Calculated properties

## adsorbate-free Mo(110), surface Mo atom (bonded to 10 Mo, and to N and C of the adsorbate; 0.1 Å above the adsorbate-free surface's top heavy atom) beside reacted SiH2(NEt2)2 (split into C8H21N2Si (on Mo) and H (on Mo)), coverage 0.65 per nm²
r2SCAN+rVV10 results
remark: other products may be lower
min. Mo-Mo bond distance: 2.68 Å
longest Mo-Mo bond distance: 3.18 Å
Mo–N bond length to the adsorbate: 2.22 Å
Mo–C bond length to the adsorbate: 2.53 Å